{"compound": "Ta8MnMo", "space_group": "P-1", "system": "at 7.5 GPa", "method": "r²SCAN", "D(E) averaged from about 0.2 eV below to about 0.2 eV above EF [states/eV per atom]": 0.851}
{"compound": "Ti6InSn", "space_group": "P-6m2", "method": "SCAN+rVV10", "D(E) averaged from about 0.2 eV below to about 0.2 eV above EF [states/eV per atom]": 0.822}
{"compound": "RuCoNiAl3", "space_group": "P4mm, tetragonal", "system": "(110) in-plane biaxial strain of +1%", "method": "LAK", "D(E) averaged from about 0.2 eV below to about 0.2 eV above EF [states/eV per atom]": 0.323}
{"compound": "Hf2CoN", "space_group": "Cmcm, orthorhombic", "method": "optB86b-vdW", "D(E) averaged from about 0.2 eV below to about 0.2 eV above EF [states/eV per atom]": 0.713}
{"compound": "LaAgGa2Al", "space_group": "I-4m2, tetragonal", "method": "PBEsol+SOC", "D(E) averaged from about 0.2 eV below to about 0.2 eV above EF [states/eV per atom]": 0.257}
{"compound": "Rh2In3", "space_group": "P-3m1, trigonal", "system": "[0001] axis strained uniaxially by -2.4%", "method": "HISS", "D(E) averaged from about 0.2 eV below to about 0.2 eV above EF [states/eV per atom]": 0.497, "strain energy [meV/atom]": 6.584, "uniaxial stress (+ tensile, − compressive) [GPa]": -4.657}
{"compound": "MoSiC2", "space_group": "R3m, rhombohedral", "method": "GGA-PBEsol", "D(E) averaged from about 0.2 eV below to about 0.2 eV above EF [states/eV per atom]": 0.396, "average band velocity magnitude at EF [10⁵ m/s]": 3.137, "arithmetic mean of the Voigt and Reuss shear moduli [GPa]": 98.32, "isotropic Young's modulus in the Voigt–Reuss–Hill (VRH) scheme [GPa]": 257.3, "c11 [GPa]": 389.0, "c12 [GPa]": 156.8}
{"compound": "NbPd2Al", "space_group": "P4/mmm, tetragonal", "system": "at 6 GPa", "method": "HISS", "D(E) averaged from about 0.2 eV below to about 0.2 eV above EF [states/eV per atom]": 0.430, "average band velocity magnitude at EF [10⁵ m/s]": 6.142}
{"compound": "HfTiMoNi", "space_group": "P4mm, tetragonal", "method": "HSE", "D(E) averaged from about 0.2 eV below to about 0.2 eV above EF [states/eV per atom]": 0.608}
{"compound": "Ti4CN", "space_group": "I-4m2", "method": "r²SCAN+SOC", "D(E) averaged from about 0.2 eV below to about 0.2 eV above EF [states/eV per atom]": 0.478}
{"compound": "NiAu3", "space_group": "P4/mmm, tetragonal", "method": "GGA-PBEsol", "D(E) averaged from about 0.2 eV below to about 0.2 eV above EF [states/eV per atom]": 0.560, "average band velocity magnitude at EF [10⁵ m/s]": 5.280}
{"compound": "NiSi", "space_group": "Pmmn, orthorhombic", "system": "[010], [100] shear strain component = +1.5%", "method": "HSE", "D(E) averaged from about 0.2 eV below to about 0.2 eV above EF [states/eV per atom]": 0.203, "average band velocity magnitude at EF [10⁵ m/s]": 7.436, "strain energy [meV/atom]": 0.990, "shear stress [GPa]": 1.940}
{"compound": "TiW2Pt", "space_group": "Ama2", "method": "mBEEF", "D(E) averaged from about 0.2 eV below to about 0.2 eV above EF [states/eV per atom]": 0.880}
{"compound": "Rh3AsP", "space_group": "I2_12_12_1, orthorhombic", "method": "GGA-PBEsol", "D(E) averaged from about 0.2 eV below to about 0.2 eV above EF [states/eV per atom]": 0.500}
{"compound": "Bi2In2S", "space_group": "R-3m, rhombohedral", "method": "HSE", "D(E) averaged from about 0.2 eV below to about 0.2 eV above EF [states/eV per atom]": 0.411}
{"compound": "Ba2SrCaCd", "space_group": "P4/mmm", "method": "r²SCAN+SOC", "D(E) averaged from about 0.2 eV below to about 0.2 eV above EF [states/eV per atom]": 1.488}